When Au on C's site in 3C-SiC (space group F-43m) (charge +3, no free-carrier scattering) is calculated with PBEsol (partly with r2SCAN force constants) + T-matrix and Boltzmann transport (remark: the same calculation in r2SCAN missed its lab check on dopants that give free carriers; the defect's scattering is probably a little low; rough, as it's largely extrapolated to long waves; from a small supercell, whose images affect the defect strongly), the lattice thermal conductivity κ_L (300 K, 1e21 defects/cm³) is 34.4 W m⁻¹ K⁻¹.